| Formula | System | Method | q_Hirshfeld(Nb) [e] | Lowest Hirshfeld partial charge on any F atom [e] | Most positive Hirshfeld charge on a single F atom [e] | Hirshfeld partial charge on the C5H5N ligand [e] | net Hirshfeld spin population at the Nb site | Lowest spin population on an individual fluorine atom from Hirshfeld analysis |
|---|---|---|---|---|---|---|---|---|
| gaseous NbF5(py)⁻ | doublet, anion of: pentafluoro(pyridine)niobium | ωB97X-D3(BJ) | 0.72 | -0.39 | -0.33 | 0.09 | 0.81 | 0.00 |